r2SCAN+rVV10 with HSE06 band edges run on HfS3(001) [P21/m]/Bi2Te2Se(0001) [R-3m] interface (remark: this method missed its lab check) finished: CBM of HfS3 relative to Bi2Te2Se = 0.42 eV
r2SCAN+rVV10 with HSE06 band edges run on PbSe(110) [Fm-3m]/SrO(100) [Fm-3m] interface (remark: this method missed its lab check) finished: CBM of PbSe relative to SrO = -3.08 eV